First-principles data

Ni at the bcc Mo Σ5 (310)[001] symmetric tilt GB, one solute per 0.78 nm² of GB, occupying the Mo site that is most compressed by DFT-r2SCAN (remark: this method missed its lab check) → energy change on moving the solute from a substitutional site in bulk Mo to the segregation site -0.03 eV